First-principles data

amorphous SiO₂ surface with 4.1 OH groups per nm², band of the O-H stretch of OH bonded to Si (one mode per cell) at the reacting site before the step (O)2Hf(NEtMe)2* + H2O → (O)2Hf(NEtMe)(OH)* + HNEtMe (earlier: Hf(NEtMe)4 binds at O-H and loses NEtMe as HNEtMe, then the grafted group loses NEtMe as HNEtMe to another O-H), cell covering 1.5 square nanometres by DFT-PBEsol (remark: such values missed their lab check in r2SCAN+rVV10; one small patch, and a learned potential made the glass) => harmonic wavenumber 3729 cm-1
ferroelectric orthorhombic HfO₂, H–Sc defect pair (Hᵢ–Sc(Hf)), charge -2, C1 symmetry, local vibrational mode: the 3rd highest of 3 by DFT-r2SCAN => harmonic wavenumber 1108 cm-1, harmonic wavenumber (D in place of the defect's H) 840 cm-1